Crystal	Space group	System	Theory	Result
tetragonal Zn4Co3Fe	P4/mmm, no. 123	+1.5% biaxial strain in the (001) plane	DFT-r2SCAN	calculated bandgap 0.0 eV
monoclinic Al9CuAg2	C2/m, no. 12	-	WC	DOS within ~0.4 eV of EF 0.313 states/eV per atom
tetragonal AlScMgTe4	I-4, no. 82	-0.5% uniaxial strain along [110]	DFT-r2SCAN	electron band mass 0.57 m₀
rhombohedral P2S2Se	R-3m, no. 166	-	SCAN	directionally averaged hole effective mass (harmonic mean) 0.411 m₀